Simulation summary

We ran r2SCAN meta-GGA on PbSiP2 (space group No. 122) and found that its volume is 22.7 Å³ per atom.
We ran DFT-LDA on Mo5W4 (space group No. 164) and found that its computed band gap is 0.00 eV.
When Hg2PbBi5 (space group Cm) is calculated with DFT (PBEsol), the computed band gap is 0.00 eV.
We ran HSE06 hybrid DFT on Mg2VO3 (space group No. 71) (+2% axial strain in the [010] direction) and found that its largest spin moment on one atom is 2.587 μB, its energy relative to the unstrained cell is 3.372 meV/atom and its uniaxial stress, positive in tension is 5.678 GPa.
As measured, unstrained CuGaS2 (chalcopyrite, I-42d) has a density of 4.29 g/cm³. As measured, unstrained CuGaS2 (tetragonal, I-42d) has a = 5.36, c = 10.49 Å. We ran HSE06 hybrid DFT on chalcopyrite CuGaS2 (space group No. 122) (+0.75% axial strain in the [100] direction) and found that its lattice constant c is 10.50 Å, its density is 4.323 g/cm³, its mean distance to the nearest neighbour is 2.300 Å, its shortest distance from Cu to its first shell of neighbours is 2.327 Å, its longest distance from Cu to its first shell of neighbours is 2.328 Å and its mean transverse strain is -0.223 %.
We ran PET-OMat-S (machine-learned potential) on AgTlVF6 (space group No. 216) and found that its longitudinal speed of sound in a polycrystal is 3.099 km/s, its transverse speed of sound in a polycrystal is 1.288 km/s and its elastic Debye temperature is 164.8 K.
When In3As2Sb (space group No. 71) (under biaxial strain of +2% in the (001) plane) is calculated with HSE06 hybrid DFT, the density of states within about 0.2 eV of the Fermi level is 0.507 states/eV per atom, the energy relative to the unstrained cell is 5.445 meV/atom and the mean in-plane stress, positive in tension is 1.553 GPa.
We ran DFT (PBEsol) on K2ZnSnSe4 (space group No. 121) (lattice parameters set to Tl2ZnSnSe4 values) and found that its shear modulus (Hill average) is 15.41 GPa, its Young's modulus (Hill average) is 38.71 GPa, its elastic constant C11 is 44.99 GPa, its elastic constant C12 is 15.15 GPa and its elastic constant C13 is 11.55 GPa.